First-principles data

GaAl2As2Bi (space group I-4m2, no. 119) | LAK | theoretical energy gap: 0.9 eV